Computed values

- gas-phase ion-pair formation e⁻ + ZrCl2(OiPr) → ZrCl(OiPr)⁺ + Cl⁻ + e⁻: B2GP-PLYP-D3(BJ)//ωB97X-D3(BJ) (remark: not checked against measurements) thermochemical reaction threshold ΔE(0 K) 8.16 eV
- the gas-phase ion-pair formation e⁻ + CuF2 → CuF⁺ + F⁻ + e⁻: r²SCAN-D4//ωB97X-D3(BJ) (remark: not checked against measurements) thermochemical reaction threshold ΔE(0 K) 11.02 eV
- gas-phase dissociative ionization e⁻ + SiMe(OMe)2 → Si(OMe)2 + CH3⁺ + 2 e⁻: ωB97M-V//ωB97X-D3(BJ) (remark: not checked against measurements) thermochemical reaction threshold ΔE(0 K) 11.29 eV
- gas-phase ion-pair formation e⁻ + TaMe4 → TaMe3⁺ + CH3⁻ + e⁻: r²SCAN-D4//ωB97X-D3(BJ) (remark: not checked against measurements; a structure keeps a stray imaginary mode) thermochemical reaction threshold ΔE(0 K) 9.08 eV
- gas-phase dissociative electron attachment e⁻ + Nb(NtBu)Br3 → NbBr3 + NtBu⁻: r²SCAN-D4//ωB97X-D3(BJ) (remark: not checked against measurements; the double hybrid and the other functionals disagree) thermochemical reaction threshold ΔE(0 K) 5.29 eV
- gas-phase DEA channel Si(SiH₃)₂ + e⁻ → Si(SiH₃) + SiH₃⁻: PBE0-D3(BJ)//ωB97X-D3(BJ) (remark: not checked against measurements) thermochemical reaction threshold ΔE(0 K) 1.34 eV
- dissociative electron capture by gaseous GaCl₃(CO) to give GaCl₂(CO) + Cl⁻: B2GP-PLYP-D3(BJ)//ωB97X-D3(BJ) (remark: not checked against measurements) thermochemical reaction threshold ΔE(0 K) 0.75 eV
- dissociative electron attachment to gas-phase Sc(NH₂)₃ producing Sc(NH₂)₂⁻ and NH₂: B2GP-PLYP-D3(BJ)//ωB97X-D3(BJ) (remark: not checked against measurements) thermochemical reaction threshold ΔE(0 K) 3.73 eV
- gas-phase EI fragmentation pathway GeF₄(OH₂) + e⁻ → GeF₃(OH₂) + F⁺ + 2e⁻: r²SCAN-D4//ωB97X-D3(BJ) (remark: not checked against measurements) thermochemical reaction threshold ΔE(0 K) 22.63 eV
- reaction MoO₂ClBr(g) + e⁻ → MoO₂Br⁺(g) + Cl(g) + 2e⁻: CCSD(T)//ωB97X-D3(BJ) (remark: not checked against measurements; some of this molecule's thresholds have a large triples correction) thermochemical reaction threshold ΔE(0 K) 13.35 eV
- the gas-phase dissociative electron attachment e⁻ + SiH3(SMe) → SiH3 + SMe⁻: B2GP-PLYP-D3(BJ)//ωB97X-D3(BJ) (remark: not checked against measurements) thermochemical reaction threshold ΔE(0 K) 1.80 eV
- gas-phase dissociative electron attachment e⁻ + ZnEt(OiPr) → Zn(OiPr)⁻ + C2H5: r²SCAN-D4//ωB97X-D3(BJ) (remark: not checked against measurements) thermochemical reaction threshold ΔE(0 K) 1.09 eV
- gas-phase dissociative electron attachment e⁻ + EtCHO → CH3CH2CO⁻ + H, parent molecule: propanal: CCSD(T)//ωB97X-D3(BJ) (remark: not checked against measurements) thermochemical reaction threshold ΔE(0 K) 3.36 eV
- the gas-phase ion-pair formation e⁻ + ZnMe(OH) → ZnMe⁺ + OH⁻ + e⁻: B2GP-PLYP-D3(BJ)//ωB97X-D3(BJ) (remark: not checked against measurements) thermochemical reaction threshold ΔE(0 K) 9.85 eV
- the gas-phase ion-pair formation e⁻ + Sn(O)H → SnH⁺ + O⁻ + e⁻: r²SCAN-D4//ωB97X-D3(BJ) (remark: not checked against measurements) thermochemical reaction threshold ΔE(0 K) 9.82 eV
- PbS(g) + e⁻ → Pb⁻(g) + S(g): ωB97M-V//ωB97X-D3(BJ) (remark: not checked against measurements) thermochemical reaction threshold ΔE(0 K) 3.31 eV